Q: What does DD-r2SCAN give for Ga_Zn–O_i in GaInO4Zn in P2/m, monoclinic (cation-ordered cell, M = 0 μB at charge +1, M = 1 μB at charge 0, metastable structure in charge state +1) (remark: a lower electronic state was found; one charge is never the lowest (negative U); the pair isn't bound at some charges; one vibration describes it poorly; such values missed their lab check)?
A: The SHR in charge state +1, from the geometry of charge state 0 is 82, the energy of the effective phonon mode at charge +1, 1D configuration coordinate for the +1/0 transition is 34 meV and the energy of the effective phonon mode at charge 0, 1D configuration coordinate for the +1/0 transition is 33 meV.

Q: What does transition-state theory with Eckart tunneling on ωB97M-V//ωB97X-D3(BJ) give for the gas-phase abstraction WH2Cp2 + CF3 → WHCp2 + CHF3 (remark: not checked against measurements; overstated, as the saddle lies below the reactants; strong spin-orbit coupling is left out)?
A: The log10 k_HPL at 100 °C (k in cm³/molecule/s) is -12.7, the log10 k_HPL at 200 °C (k in cm³/molecule/s) is -13.1, the log10 k_HPL at 300 °C (k in cm³/molecule/s) is -13.3 and the log10 k_HPL at 400 °C (k in cm³/molecule/s) is -13.5.

Task: estimate the ωB97X-D3(BJ) result for gaseous Co2(CO)8⁻ (doublet, anion of: dicobalt octacarbonyl).
Answer: Hirshfeld (stockholder) charge of each Co atom -0.10 e, minimum Hirshfeld fragment charge of one carbonyl ligand -0.11 e, most positive Hirshfeld charge on a single CO ligand -0.09 e, Hirshfeld spin population per Co atom 0.62 and Hirshfeld spin population per carbonyl ligand -0.03

Q: What does r2SCAN with semicore states give for an O atom (bonded to 2 In and 1 Ga at 1.83 to 2.18 Å) in amorphous In-Ga-O with In:Ga = 2:1 (pristine, quenched model 6) (remark: such values missed their lab check; a learned potential made the glass)?
A: The nuclear quadrupole coupling constant C_Q of ¹⁷O is 5.28 MHz.

Task: estimate the r2SCAN meta-GGA result for a Ge dangling bond backed by two Ge atoms and one Si atom near the interface of SiO2 on Si0.25Ge0.75(001) at its own lattice constant (0.5 Å into the Si0.25Ge0.75 from interface 2, total charge 0, reaction: Ge-H + HF → Ge-F + H2) (remark: one path at one site in one model; not checked against measurements).
Answer: E_rel of the initial state (ref. charge-neutral passivated site alone and free HF) -0.18 eV, transition state (TS) energy with the non-interacting neutral passivated defect and HF gas molecule as the reference 1.40 eV and reaction energy from isolated reactants to isolated products -0.33 eV

Q: What does HSE06+D3(BJ)//r2SCAN+rVV10 give for a 4-atom Ti nanocluster on the CH3-capped Si(111) surface, one CH3 per top Si atom (most stable structure located, not reacted with the substrate) (remark: the same calculation in r2SCAN+rVV10 missed its lab check; a much lower form may have been missed; rests on an intact structure that is metastable against reacting with the surface; the program warned about an electronic state; the flat form may be barely stable, or a saddle)?
A: The energy released per atom on forming the adsorbed cluster from free gas-phase atoms (positive if exothermic) is 1.62 eV.

Task: estimate the r2SCAN on r2SCAN+rVV10 geometries result for intact adsorbed HfCl4 on β-Si3N4(0001) with 6.0 Si-H and 6.0 NH per nm² (coverage 0.67 per nm²).
Answer: E_vac(with adsorbate) − E_vac(without adsorbate) 0.52 eV

Task: estimate the DD-PBE0 on HSE06 geometries result for an Au_Al center in α-Al2O3 (charge -1, spin 1/2, about C1 symmetry, nucleus: Au with 6 O at 2.05 to 2.42 Å, part of the defect and with the most spin) (remark: transition-metal guests' couplings missed their lab check; the orbital term is left out, and may be large).
Answer: ¹⁹⁷Au isotropic hyperfine coupling constant -171 MHz and dipolar part T of the ¹⁹⁷Au hyperfine coupling (A∥ = a_iso + 2T) -27.6 MHz

Task: estimate the HISS result for the H interstitial near the amorphous HfO2/monolayer WSe2 interface (5.6 Å from interface 2 in a-HfO2, bonded to 1 O for q = +1 and to 3 Hf for q = -1) (remark: one site in one model; the same calculation in HSE06 missed its lab check).
Answer: trap energy above the valence band of 1L WSe2, +1/-1 transition 1.76 eV

Task: estimate the DFT-LDA result for monoclinic (P21/c) HfO2 with Sc on 12.5% of the cation sites and compensating vacancies on 3.12% of the O sites (clamped to the polar phase's (001) plane at 0% biaxial strain, in its own lowest orientation, one quasi-random Hf28Sc4O62 cell) (remark: not checked against measurements).
Answer: shortest edge length of the pseudo-cubic unit cell 4.986 angstrom, intermediate pseudocubic lattice constant 5.154 angstrom and maximum pseudocubic lattice parameter 5.218 angstrom

Q: What does r2SCAN+rVV10//rev-vdW-DF2 give for the reaction Ta(NH3)Cp(CO)2* → Ta(NH2)Cp(CO)2* + H* on N-terminated ε-TaN(10-11) (remark: this method puts whole depositions too far uphill; a bond is so stretched that an adsorbate may be little more than its pieces; a pose with a barely broken bond is lower)?
A: The reaction energy relative to isolated adsorbed species, without coadsorbate interactions is -1.47 eV.

Task: estimate the HSE06 on r2SCAN geometries result for R3m InGaZnO4 with 11.1% of the Ga atoms replaced by V (1.4×10²¹ cm⁻³) (crystalline, Ga and Zn in distinct layers, ordered neutral dopants, lattice constants fixed at pristine r2SCAN values, dopant site symmetry m, SOC neglected) (remark: not checked against measurements; another form is close in energy, and other methods may prefer it).
Answer: computed average energy above Ev of the dopant-induced gap band in the majority-spin channel 1.51 eV, computed offset from the valence band maximum to the bottom of the majority-spin in-gap dopant band 1.48 eV, computed top of the majority-spin in-gap impurity band relative to the VBM 1.53 eV, occupancy of the majority-spin in-gap impurity band 100 %, V character of the majority-spin in-gap impurity band 76 % and contribution from the neighbours of V to the impurity band in the band gap (majority spin) 15 %

Task: estimate the r2SCAN meta-GGA result for a Ga atom (bonded to 5 O; 2.95 Å from the defect) at interstitial H (charge -1; as a hydroxyl; nearest metals Ga at 2.5 Å, In at 2.7 Å, Ga at 2.7 Å, Ga at 2.9 Å and Ga at 2.9 Å) in amorphous In-Ga-O with In:Ga = 1:5 (remark: not checked against measurements; a learned potential made the glass; metals trap two of the electrons, and in HSE06 such forms are almost never as stable as charge +1; without the cell's charged background, about 0.2 eV higher per unit of positive charge; with the core hole its sign may differ).
Answer: initial-state Ga 1s core-level binding energy shift relative to the Ga average in the defect-free film 0.12 eV and initial-state chemical shift of the Ga 1s XPS binding energy from the same atom's defect-free value 0.16 eV

Q: What does PBEsol on r2SCAN geometries give for substitutional Pd on the Ru site in amorphous Ru70Ta30 (mean value over the sites sampled) (remark: not checked against measurements; a learned potential made the glass)?
A: The substitution energy relative to bulk Pd and bulk Ru is 0.07 eV.

Q: What does optB88-vdW//rev-vdW-DF2 give for the dissociation of adsorbed CH into C and H adatoms on Rh(211) with 5.6 preadsorbed C atoms per nm² (periodic surface cell of 1.07 square nanometres) (remark: not checked against measurements; the layer rearranges into a lower form than its reference; the layer has a lower arrangement that the search missed)?
A: The reaction energy relative to isolated adsorbed species, without coadsorbate interactions is 0.51 eV.

Q: What does harmonic transition-state theory on r2SCAN+rVV10//rev-vdW-DF2 give for the reaction ZrCpCl3* → ZrCl3* + (Cp)* on Al-terminated D023-ZrAl3(110) (remark: the same calculation in rev-vdW-DF2 missed its lab check on barriers; DFT didn't follow the whole path)?
A: The log10 of the forward rate constant in s⁻¹ at 200 °C is -1.4, the log10 of the forward rate constant in s⁻¹ at 300 °C is 1.2, the log10 of the forward rate constant in s⁻¹ at 400 °C is 3.1, the log10 kb (s⁻¹ per site, unit coverages) at 300 °C is 4.9 and the log10 of the reactive sticking coefficient at 300 °C is -2.6.

Task: estimate the r2SCAN+rVV10//rev-vdW-DF2 result for Fe(C6H4NS)(C5H5)(s) (molecular solid, space group: Pnma, formula units per primitive cell: 4) (remark: the same calculation in rev-vdW-DF2 missed its lab check on differences between like compounds).
Answer: ΔE_sub (static, no vibrations) 112.3 kJ mol⁻¹ and molar enthalpy of sublimation at T = 298 K 106.8 kJ mol⁻¹

Task: estimate the r2SCAN+rVV10 result for a ZrS2-supported SnSSe layer (Se-Sn-S bottom to top) in AbC BcA registry (stacking sequence read from the bottom up, capital letters denote anions, lattice-matched by strain) (remark: not checked against measurements).
Answer: computed E_gap 0.95 eV

Q: What does r2SCAN meta-GGA give for a Ga atom (bonded to 4 O; 3.04 Å from the defect) at interstitial H (charge -1; as H on metal; nearest metals Ga at 1.5 Å, Ga at 2.5 Å, Ga at 2.8 Å, Ga at 3.0 Å and Ga at 3.2 Å) in amorphous Ga2O3 (remark: not checked against measurements; a learned potential made the glass; usually not the lowest form at this charge; includes a lasting rearrangement of the glass; without the cell's charged background, about 0.2 eV higher per unit of positive charge; with the core hole its sign may differ)?
A: The initial-state Ga 1s core-level binding energy shift relative to the Ga average in the defect-free film is 0.26 eV and the initial-state chemical shift of the Ga 1s XPS binding energy from the same atom's defect-free value is 0.13 eV.

Task: estimate the G₀W₀@r2SCAN + r2SCAN relaxation energies result for a Pt_i center in bixbyite La2O3 (remark: a lower state may be missing; spin-orbit coupling matters here, and is left out; less sure for a partly filled d or f shell; r2SCAN misplaces the host's 4f levels; the host's gap may be too narrow; the guest may have taken a host atom's site; not converged with the cell's size; not checked against measurements).
Answer: transition level ε(0/-2) measured from the VBM 3.98 eV

Task: estimate the r2SCAN+rVV10 result for perovskite SrZrO3 with 1 La for Sr and 1 Na for Sr in 8 formula units (lowest arrangement found, stress-free, space group Pm, pseudocubic axes a ≤ b ≤ c) (remark: not checked against measurements; includes local shifts around the defects).
Answer: avg. Zr polar shift ∥ a 0.010 angstrom, mean Zr polar displacement along the b axis 0.000 angstrom and mean polar displacement Δ_Zr along c 0.025 angstrom

Task: estimate the RPBE//r2SCAN+rVV10 result for the reaction Zn(acac)* + F* + Sn(acac)2(g) → Zn(acac)2* + SnF(acac)(g) at a top Zn atom (originally bonded to 5 F) on ZnF2(101) facet (in-plane supercell area: 1.32 nm2) (remark: not checked against measurements; a state may be metastable).
Answer: ligand uptake energy (negative = exothermic) 0.49 eV

Q: What does r2SCAN+rVV10 with HSE06 band edges + a polaron self-interaction correction give for Ce on Bi's site in rhombohedral Bi2Se3 in R-3m (with the pure elements as reservoirs) (remark: not checked against measurements)?
A: The formation energy ΔEf with the Fermi level at the center of the bandgap is -4.08 eV and the most stable charge state with the Fermi level at midgap is 0.00 e.

Task: estimate the RPBE on rescaled rev-vdW-DF2 geometries result for subsurface N_i beneath Ni/Si-terminated NiSi(010) (axis convention b < a < c, 10.4 N atoms per nm² (6 per cell), most weakly bound atom in the most stable subsurface site at 2.15–4.3 Å, other atoms of the layer left on the surface) (remark: the same calculation in rev-vdW-DF2 missed its lab check on pure metals).
Answer: energy relative to adsorbed N 1.65 eV

Task: estimate the HSE06 on r2SCAN geometries result for P63mc 4H-SiC with 2.78% Se occupancy of the Si sublattice (1.3×10²¹ cm⁻³) (dopants: neutral and periodic, site: quasi-cubic, neighbors: 4 C, lattice: undoped r2SCAN, site symmetry: 3m, SOC: off) (remark: not checked against measurements; another form is close in energy, and other methods may prefer it; other states lie between the host-like edges).
Answer: computed doping-induced band gap change between the host-like band edges -0.053 eV and computed eigenvalue gap between occupied and empty bands of the doped system on the k-mesh used 0.596 eV

Q: What does r2SCAN ΔSCF on r2SCAN+rVV10 geometries give for a surface Mo atom (bonded to 10 Mo, and to N and Si of the adsorbate; 0.1 Å above the adsorbate-free surface's top heavy atom; one of 2 alike) beside intact adsorbed SiH2(NEt2)2 on bare Mo(110) (coverage 0.65 per nm²) (remark: its lab check passed, but had no case like this; at best metastable, as a reacted form is lower)?
A: The Mo 3d5/2 BE (vs. EF, one-point calibration to experiment) is 227.84 eV, the Mo 3d5/2 BE shift from the substrate signal is -0.05 eV, the initial-state term of ΔEB(Mo 3d5/2) relative to the substrate line is 0.11 eV and the core-hole screening contribution to the Mo 3d5/2 BE shift relative to the substrate signal is -0.16 eV.

Q: What does r2SCAN on r2SCAN+rVV10 geometries give for an O atom (in C2H6ClO3Si; bonded to O and Si) of the adsorbed product of the step O-SiMe2Cl* + O3 → O-SiMeCl(OOOMe)* (earlier: SiMe2Cl2 binds at O-H and loses Cl as HCl) on α-cristobalite SiO2(101) with 4.9 single silanols per nm² (coverage 0.61 per nm²) (remark: the product may have lower forms)?
A: The initial-state Bader charge of O (no core hole) is -0.80 e.

Task: estimate the RPBE//rev-vdW-DF2 result for the dissociation of adsorbed CH3CH2OH into adsorbed CH2CH2OH and H on C2H5-precovered Ru(0001) (4.9 C2H5 per nm²) (periodic surface cell of 1.02 square nanometres) (remark: the layer has a lower arrangement that the search missed; the search may have missed a lower arrangement of the layer).
Answer: reverse reaction barrier with respect to separately adsorbed products 0.78 eV, TS energy vs. gas-phase reactant 1.90 eV and TS energy shift, covered minus clean surface, gas-referenced 1.06 eV

Q: What does rev-vdW-DF2//r2SCAN+rVV10 give for the reaction O-H* + TiCl4 → O-TiCl3* + HCl (first ligand exchange) on a-HfO2 at a surface coverage of 6.7 OH/nm² (computational cell spanning 1.19 nm^2) (remark: not checked against measurements; one patch of a glass that a learned potential made)?
A: The adsorption energy E_ads of the reactant (negative = exothermic) is -1.75 eV, the ΔE from infinitely separated reactants to infinitely separated products is -0.63 eV and the energy of reaction ΔEr at the most favourable site studied (reactants and products both separated) is -1.20 eV.

Q: What does harmonic transition-state theory on rev-vdW-DF2 give for the reaction Rh(CH2CHCH2)(CO)2* → Rh(CH2CHCH)(CO)2* + H* on Si-terminated MnP-type RhSi(011) (axes b < a < c) precovered with 3.8 CH2CHCH2 per nm² (periodic surface cell of 1.58 square nanometres) (remark: this method missed its lab check on clean surfaces' barriers; the layer has a lower arrangement that the search missed; the barrier may be far too high, as the path may not begin at the reactant's lowest pose; the barrier may be too low, as DFT didn't follow the whole path; may be too fast, as any rise to the separated fragments isn't counted)?
A: The log10 of the forward rate constant in s⁻¹ at 200 °C is 2.2, the log10 of the forward rate constant in s⁻¹ at 300 °C is 4.4 and the log10 of the forward rate constant in s⁻¹ at 400 °C is 6.0.

Task: estimate the harmonic transition-state theory on RPBE//rev-vdW-DF2 result for scission of surface-bound IrCl(CO)3 into surface-bound IrCl(CO)2 and CO on Ir(111) predosed with B to 21.3 atoms/nm² (periodic surface cell of 1.03 square nanometres) (remark: the surface itself rearranges; an adsorbed state may be short-lived; the barrier may be too high, as the path starts above the reactants' lowest state; the search may have missed a lower arrangement of the layer; may be too fast, as any rise to the separated fragments isn't counted).
Answer: log10 of the forward rate constant in s⁻¹ at 200 °C 10.0, log10 of the forward rate constant in s⁻¹ at 300 °C 11.0 and log10 of the forward rate constant in s⁻¹ at 400 °C 11.8

Q: What does DFT-LDA give for wurtzite ZnO with Na on 4.17% of the cation sites and compensating vacancies on 2.08% of the O sites (stress-free, one quasi-random Zn46Na2O47 cell, uniform polarization reversal through the layered hexagonal structure) (remark: the same calculation in r2SCAN+rVV10 missed its lab check; real films switch at far lower fields)?
A: The theoretical intrinsic coercivity from the steepest slope of the polarization-reversal path, forward is 17.7 MV/cm and the intrinsic coercive field from the maximum slope of the switching path, backward is 18.4 MV/cm.